Simulation summary

We ran r2SCAN+U on CaCrF5 (space group #71) and found that its crystallographic density Dx is 3.06 g/cm³.
We ran r²SCAN on HfMo5 (space group Cmmm) and found that its interband contribution to ε2 at 0.5 eV is 61, its interband contribution to ε2 at 0.75 eV is 48, its interband contribution to ε2 at 1 eV is 39, its interband contribution to ε2 at 1.25 eV is 37, its interband contribution to ε2 at 1.5 eV is 31 and its interband contribution to ε2 at 2 eV is 28.
We ran r2SCAN+rVV10 on C14H9LaN2O10 (space group #2) and found that its conduction-band effective mass is 6.50 mₑ.
We ran r²SCAN on LaHfNi4Al2 (space group #187) and found that its crystallographic density Dx is 7.77 g/cm³.